When Zr35TiNi11BiN12 in Pmm2 is calculated with r2SCAN meta-GGA, the ρ_calc is 7.23 g/cm^3, the E_compound − E_competing phases is 28 meV/atom, the cohesive energy E_c is 6.27 eV/atom and the D(E_F) is 0.57 per eV per atom.